Simulation summary

With r2SCAN, we obtain for Zr4CON2 [P2/m, no. 10] a formation enthalpy of -1.94 eV per atom.
Calculations on BaYMgNbO6 [P1, no. 1] with r2SCAN yield a bulk elastic modulus of 140 GPa.
Calculations on the Sr-Pd-Ag compound Sr2Pd3Ag [R-3m, no. 166] with r2SCAN yield a reflectance at 450 nm of 48 %, a reflectance at 550 nm of 55 %, a reflectance at 633 nm of 53 % and a reflectance at 650 nm of 52 %.
Calculations on BaGaBi [P63mc] with r2SCAN+rVV10 yield a DOS(E_F) (with SOC) of 0.09 per eV per atom.
With r2SCAN+rVV10 shifted to the HSE06 gap, we obtain for Hf2Se3S3 [Pm, no. 6] a static refractive index n(0) of 2.86, a high-frequency relative permittivity of 8.21, a refractive index n (λ = 589 nm) of 3.44, a long-wavelength refractive-index anisotropy of 0.390, a refractive-index anisotropy at 589 nm of 0.967 and a direct-transition absorption onset at α = 1 × 10⁴ cm⁻¹ of 1.97 eV.
Calculations on CsNaThI6 (cesium sodium thorium iodide) [P-31c, no. 163] with r2SCAN+rVV10 yield a formation enthalpy of -1.48 eV per atom.
With r2SCAN, we obtain for CaCuScTe2Se [Cmcm] an elastic stiffness C11 of 106 GPa, an elastic stiffness C12 of 32.0 GPa, an elastic stiffness C13 of 26.8 GPa, an elastic stiffness C22 of 87.9 GPa, an elastic stiffness C23 of 32.8 GPa and an elastic stiffness C33 of 95.3 GPa.
Calculations on RbK2UBr6 [R3] with HSE06 yield a maximum absolute local magnetic moment on U (atomic-sphere integration) of 2.79 Bohr magnetons.
With r2SCAN, we obtain for the Hf-Zr-Pt compound Hf2ZrPt9 [P4/mmm, no. 123] an avg. Bader charge (Hf) of 2.01 e, an avg. Bader charge (Zr) of 1.97 e and an avg. Bader charge (Pt) of -0.67 e.
With HSE06, we obtain for C13H21NO4S [C2, no. 5] a calculated E_g (direct) of 6.59 eV and a calculated band gap in the presence of spin-orbit coupling of 6.54 eV.
Calculations on KTcCl3 (potassium technetium chloride) [C2/c, no. 15] with HSE06 yield a calculated E_g of 3.28 eV.
With r2SCAN, we obtain for La4CoAl [P21/m] an avg. Bader charge (La) of 0.79 e, an avg. Bader charge (Co) of -1.61 e and an avg. Bader charge (Al) of -1.56 e.
Calculations on Li3Np3TiS8 (lithium neptunium titanium sulfide) [R-3m, no. 166] with HSE06 yield a calculated E_g (direct) of 0.37 eV.
Calculations on BaPd2Si (barium palladium silicide) [R-3m, no. 166] with r2SCAN yield an avg. Bader charge (Ba) of 1.26 e, an avg. Bader charge (Pd) of -0.72 e and an avg. Bader charge (Si) of 0.17 e.
Calculations on C10H12N2O5 [P21, no. 4] with r2SCAN yield a r2SCAN E_g w/o SOC of 4.13 eV.
With r2SCAN+rVV10, we obtain for Cs2CeS2Br2 [I4/mmm, no. 139] a V_zz(Cs) of -1.59 ×10²¹ V/m², a Cs-site field-gradient asymmetry parameter of 0.00, a Cs quadrupolar coupling magnitude of 0.132 MHz, a highest Cs NQR frequency of 0.028 MHz, a V_zz(S) of -0.61 ×10²¹ V/m² and a S-site field-gradient asymmetry parameter of 0.38.